| formula | symmetry | case | functional | remark | result |
|---|---|---|---|---|---|
| amorphous Al2O3 with 7.2 OH per nm² | - | reaction OH* + AcOH → OAc* + H2O (AcOH = acetic acid), 1.11 nm² cell | optB88-vdW//r2SCAN+rVV10 | not checked against measurements; one patch of a glass that a learned potential made; the slab has a lower form | ΔE_rxn (separated reactants → adsorbed products) -0.97 eV |
| Al7BN8 | Cm | O atom occupying a N lattice site, an ordered alloy, on the 2a site with 1 B + 3 Al neighbours at a mean 1.83 Å, in the growth that favours it most, with chemical potentials relative to the elements of -5.16 eV for O and -2.73 eV for N | r2SCAN with HSE06 band edges | a lower state may be missing; the host itself is unstable; the chemical potentials are unsure; not checked against measurements | E_f(q = +1, EF = E_VBM) -3.12 eV; formation energy for EF in the middle of the band gap -0.58 eV |